Calculated properties

amorphous SiO2 with 4.1 OH per nm², Ru atom (in a molecule with no bond to the surface; bonded to 8 C) of intact adsorbed RuCpEt(CO)2, coverage 0.69 per nm² / r2SCAN+rVV10 (remark: one small patch, and a learned potential made the glass; the surface is metastable, as it has a lower form) / shortest bond length Ru-C: 1.82 Å / longest bond length Ru-C: 2.30 Å / height above the adsorbate-free surface's top heavy atom: -0.1 Å
[GeF3(OH)(H2O)2] in water, octahedral coordination, spin singlet / ωB97M-V/SMD//B3LYP-D4 with no outer waters / intrinsic atomic orbital charge on Ge: 1.84 e / mean intrinsic atomic orbital charge per F ligand: -0.61 e / intrinsic atomic orbital charge on the hydroxide ligand: -0.49 e / mean intrinsic atomic orbital charge per water ligand: 0.24 e / intrinsic atomic orbital charge on the most positive H: 0.453 e
ionizing electron–SnCl2(OH) collision in the gas phase that yields the SnCl2 cation, a neutral OH fragment and 2 free electrons / B2GP-PLYP-D3(BJ)//ωB97X-D3(BJ) (remark: not checked against measurements) / thermochemical threshold energy at 0 K: 11.74 eV
polar orthorhombic (Pca21) HfO2 with Al on 6.25% of the cation sites and Nb on 6.25% of the cation sites, (001) film at -2% biaxial strain, one quasi-random Hf28Al2Nb2O64 cell / r2SCAN+rVV10 (remark: not checked against measurements) / mean static permittivity (at fixed strain): 20.3 / static permittivity normal to the film (at fixed strain): 21.7 / mean optical permittivity: 4.80 / static permittivity along the long axis a (at fixed strain): 18.0 / static permittivity along b (at fixed strain): 21.2 / static permittivity along the polar axis c (at fixed strain): 21.7
ZrNi2 (space group Fd-3m), r2SCAN structure / HSE06 (remark: the lattice has imaginary phonons at 295 K in one or more functionals) / ballistic conductance per area (across the (001) plane): 0.536 ×10¹⁵ S/m² / ballistic conductance per area (across the (110) plane): 0.565 ×10¹⁵ S/m² / ballistic conductance per area (across the (111) plane): 0.583 ×10¹⁵ S/m²
unsaturated bond on a Si atom bonded to three other Si atoms, close to the interface of SiO2 on Si(001), model 3, 0.8 Å into the Si from interface 2, total charge -1, reaction: Si-H + H in a bond of the channel → bare Si + H2 / HSE06 (remark: one path at one site in one model; the bonds that change differ from those named; the reactants have a lower arrangement; this method missed its lab check) / energy of the initial state relative to the neutral dangling bond alone, H2 in the gas and an electron at the conduction edge of Si: 0.15 eV
2H-tungsten disulfide, carbon-hydrogen pair (C_{S}–H_{i}), 2H polytype, at the measured lattice, charge -1, C3v symmetry, local vibrational mode: the highest of 4, mainly a stretch of C-H / HSE06 / harmonic wavenumber: 3144 cm-1
substrate-free (010) film of beta-Ga2O3 (C2/m) made up of 10 cationic layers, indexed in a 12.2 × 3.0 × 5.8 Å basis, double-sided H2O adsorption, 4 per side per 69 Å² cell / r2SCAN on r2SCAN+rVV10 geometries (remark: the same calculation in r2SCAN+rVV10 missed its lab check) / surface energy (mean of both faces, relative to the crystal and free H2O at 0 K): 0.04 J/m² / energy change from the bare film (per H2O taken up, negative if favorable): -1.610 eV
reaction of H2O2 with Ge(OH)2F–OGe(OH)3 (model compound for GeO2) in water that cleaves the Ge–O linkage but not the reagent's O–O bond, extra explicit waters: 3, etchant: 1 M, mechanism: associative / r2SCAN-D4/SMD//B3LYP-D4 (remark: this method missed its lab check) / Gibbs energy of the reactant complex relative to the separated reactants (25 °C): 3.1 kJ/mol / Gibbs energy of the first transition state relative to the separated reactants (Ge-O forms and H transfer, 25 °C): 19.8 kJ/mol / Gibbs energy of the first intermediate relative to the separated reactants (adduct, 25 °C): 6.3 kJ/mol / Gibbs energy of the second transition state relative to the separated reactants (H transfer, 25 °C): 11.6 kJ/mol / Gibbs energy of the second intermediate relative to the separated reactants (adduct, 25 °C): 17.8 kJ/mol / Gibbs energy of the third transition state relative to the separated reactants (Ge-O breaks, 25 °C): 27.0 kJ/mol
the gas-phase dissociative ionization e⁻ + PbF → Pb + F⁺ + 2 e⁻ / r2SCAN-D4//ωB97X-D3(BJ) (remark: not checked against measurements; an atom's spin-orbit lowering may be too small) / thermochemical threshold energy at 0 K: 21.71 eV
cleavage of adsorbed CH2OH into adsorbed HCHO and one H adatom on the Si-terminated (021) face of TiSi2 in the C49 structure (lattice constants ordered a < c < b) / harmonic transition-state theory on optB88-vdW//rev-vdW-DF2 (remark: the same calculation in rev-vdW-DF2 missed its lab check on barriers; the surface itself rearranges) / log10 of the backward rate constant in s⁻¹ (300 °C, per site at unit coverages): 3.1
γ-titanium monohydride (space group P4_2/mmc), r2SCAN-relaxed structure / PBEsol + Boltzmann transport with a constant mean free path (remark: the same calculation in r2SCAN missed its lab check; the lattice has imaginary phonons at 295 K in one or more functionals; a component's sign depends on the scattering that is assumed; so anisotropic that a polycrystal's value can lie far from the mean) / ordinary weak-field Hall coefficient at 295 K (negative if electron-like) (field along a): -0.484 ×10⁻¹⁰ m³/C / ordinary weak-field Hall coefficient at 295 K (negative if electron-like) (field along c): -2.08 ×10⁻¹⁰ m³/C / ordinary weak-field Hall coefficient at 295 K (negative if electron-like) (averaged over directions): -1.02 ×10⁻¹⁰ m³/C
indium gallium zinc oxide (space group R3m), fluorine at the oxygen position (F_{O}), ordered structure, O site coordinated by 1 Ga and 3 Zn, +1 charge state, electron-phonon scattering neglected, defect concentration 1×10²⁰ cm⁻³ / r2SCAN + T-matrix and Boltzmann transport (remark: this method missed its lab check on dopants that give free carriers; the defect's scattering is probably a little low; the real, disordered material conducts heat much less well) / mean phonon-defect scattering rate from the force-constant change alone (0.5 THz): 0.013 ns⁻¹ / mean phonon-defect scattering rate from the force-constant change alone (1 THz): 0.29 ns⁻¹ / mean phonon-defect scattering rate from the force-constant change alone (1.5 THz): 2.8 ns⁻¹ / mean phonon-defect scattering rate from the force-constant change alone (2 THz): 44 ns⁻¹ / mean phonon-defect scattering rate from the force-constant change alone (3 THz): 34 ns⁻¹ / mean phonon-defect scattering rate from the force-constant change alone (4 THz): 38 ns⁻¹
TiN(100) (clean surface), C atom (bonded to H and 2 C) of intact adsorbed hexafluoroacetylacetone (enol), surface concentration Γ = 0.86 nm⁻² / RPBE ΔSCF on r2SCAN+rVV10 geometries (remark: its lab check passed, but had no case like this; at best metastable, as a reacted form is lower) / core-level C 1s binding energy (from the Fermi level, calibrated to one measured line): 284.75 eV
the reaction RuCl4* + AlH2* → AlH2Cl* + RuCl3* on Ru(0001) / r2SCAN+rVV10//rev-vdW-DF2 (remark: this method puts whole depositions too far uphill) / reaction energy (each species adsorbed separately): -0.32 eV
Si-O bond breaking by H3PO4 (aqueous, SiO_xN_y cluster model Si(NH2)(OH)2-OSiH3), extra explicit waters: 3, etchant: 1 M, mechanism: associative / ωB97M-V/C-PCM//B3LYP-D4 (remark: this method missed its lab check) / Gibbs energy of the reactant complex relative to the separated reactants (25 °C): -1.7 kJ/mol / Gibbs energy of the first intermediate relative to the separated reactants (adduct, 25 °C): -35.7 kJ/mol / Gibbs energy of the second intermediate relative to the separated reactants (adduct, 25 °C): 28.1 kJ/mol / Gibbs energy of the third transition state relative to the separated reactants (Si-O breaks, 25 °C): 34.8 kJ/mol / Gibbs energy of the product complex relative to the separated reactants (25 °C): 21.1 kJ/mol